monoclinic Be₂Mn₃Si₄ in C2/c by DFT (r2SCAN) => Vzz(Be) -0.31 ×10²¹ V/m², ηQ(Be) 0.57, abs(CQ) for Be 0.402 MHz, highest-frequency Be NQR line 0.212 MHz